1. MoRu₃Si₂, slab model of the (110) surface, thickness ≈ 8 Å, indices referred to the ordered cell: HSE06 workfunction 4.8 eV
2. trigonal Hf₂WSi₃C₆ (P3m1): MS2 mean density of states in a window of roughly ±0.4 eV centred on EF 0.202 states/eV per atom
3. rhombohedral FrRb₂Ag₃Sb₂ (R3̄m), neutral argon interstitial (Arᵢ), relative to the pure elements, supercell of 32 atoms: PET-MAD-S 1.6 (machine-learned potential) defect formation enthalpy ΔHf 1.9 eV
4. rhombohedral Pt₃In₄ (R3̄m), neutral antisite indium on the platinum sublattice (InPt) (next to 6 In and 2 Pt), 28-atom supercell, In-rich conditions: r2SCAN+SOC (remark: doubtful: it includes the strain energy of another functional's geometry) defect formation enthalpy ΔHf -0.5 eV
5. BaGaP2O8 (C2/m): r2SCAN (remark: doubtful: the average over energy may be far from the value at the Fermi level itself, and can even change the other way) mean density of states in a window of roughly ±0.4 eV centred on EF 0.679 states/eV per atom
6. tetragonal Ta₈Au (I4/mmm), (110) face, film 20.4 angstroms in thickness: rMS-RPBEl (remark: doubtful: it includes the strain energy of another functional's geometry) specific surface energy 2.9 J m⁻²
7. triclinic InGa₂Al₃Sb₄P₂ (P1): mBJ theoretical band gap 1.2 eV
8. monoclinic AgCu₉ (C2/m), (100) face, film 16.2 angstroms in thickness: r2SCAN theoretical band gap 0.0 eV
9. monoclinic Zr₄N₅ (C2/m), neutral nitrogen vacancy defect (VN) (6-fold site), 27-atom supercell, N-rich conditions: SevenNet-l3i5 (machine-learned potential) defect formation enthalpy ΔHf 3.6 eV
10. trigonal In₂Ga₄P₃Sb₃ (P3m1): r2SCAN lattice parameter along the a axis 4.199 Å, cell parameter along the c axis 20.71 Å
11. tetragonal CaRhSb₂ (P4/nmm): PET-OMAD-S (machine-learned potential) E_form -0.7 eV per atom
12. orthorhombic Ca₃HfTi₂Ir₃Ga₃ (Imm2): DD-PBE0 theoretical band gap 1.0 eV
13. trigonal Sn₂GeSe₃ (P3m1), (112̄0) face, film 6.2 angstroms in thickness: PBEsol specific surface energy 0.4 J m⁻²
14. monoclinic Hf₃TaNb₂C₆ (C2/m), (010) face, film 4.8 angstroms in thickness: HSE12s mean density of states in a window of roughly ±0.2 eV centred on EF 0.320 states/eV per atom
15. tetragonal Ni₂HfGe₂ (I4/mmm), (100) face, film 7.6 angstroms in thickness: WC workfunction 4.6 eV
16. orthorhombic BaCuGa₂ (Cmcm), (110) face, film 7.8 angstroms in thickness: HSE06 workfunction 3.9 eV